PBEsol run on Te4TiGeO12 (P-1, triclinic) finished: excess enthalpy over a mechanical mixture of P21/c Te2GeO6 and P21/c Te2TiO6 = 0.880 meV per atom
vdW-DF-cx run on m-ZrO2 (010), 7.8 Å slab finished: valence band maximum below the vacuum level = 3.6 eV
PBEsol run on Al2PAs (11-20) (R3m, rhombohedral), 3.9 Å slab finished: EA = 3.8 eV
PBE run on NbTaLiNaO6 (R3, rhombohedral) finished: Debye temperature from elastic constants = 357.3 K
PBE run on CsCl-type CdSc (110), 12.3 Å slab (remark: doubtful: it includes the strain energy of another functional's geometry) finished: E_surf = 1.1 J m⁻²
LDA run on Co2NiSi6 (I4/mmm), (100) surface, 5.6 Å film (remark: doubtful: the cells may differ in a second way, such as a distortion that only some of them made, so their differences needn't come from the stated change) finished: workfunction = 5.0 eV
PBEsol run on NiCoSi4 (11-20) (R-3m, rhombohedral), 9.4 Å slab finished: near-Fermi-level density of states (DOS, window half-width ≈ 0.2 eV) = 0.392 states/eV per atom
PBEsol run on ZrTiNbN3 (Imm2), (010) surface, 4.4 Å film finished: theoretical electronic band gap = 0.0 eV
vdW-DF-cx run on NiFeB2 (P21/m, monoclinic) finished: near-Fermi-level density of states (DOS, window half-width ≈ 0.2 eV) = 0.391 states/eV per atom
LDA run on In5AlAs6 (P3m1), Cd substituting for In (site 1 of 5), 1 in 15 finished: substitutional energy = 0.7 eV
PBE run on Zn3Cd3S4Se2 (P3m1, trigonal), Cu substitutional on Zn (CuZn) (next to 4 S), 1 in every 9 substituted (remark: doubtful: the moment doesn't fit the electron count, so bands are partly filled on this k-mesh) finished: total spin magnetic moment of the cell = 0.571 Bohr magnetons, maximum atom-resolved spin moment = 0.222 Bohr magnetons
AM05 run on beta-Si3N4 (0001), 7.3 Å slab finished: valence band maximum below the vacuum level = 5.6 eV
PET-OMAD-S (machine-learned potential) run on Sc3Al2N5 (C2/m) finished: V/N = 10 A^3/atom
PBE run on SiGe (100) (Iba2, orthorhombic), 10.2 Å film with H-terminated surfaces finished: EA = 4.0 eV
PW91 run on Ni2Fe2AsP (11-20) (R-3m, rhombohedral), 3.7 Å slab (remark: doubtful: it includes the strain energy of another functional's geometry) finished: E_surf = 1.3 J m⁻²
PBE run on Al4NiIr2Ru (R-3m, rhombohedral) (remark: doubtful) finished: near-Fermi-level density of states (DOS, window half-width ≈ 0.4 eV) = 0.390 states/eV per atom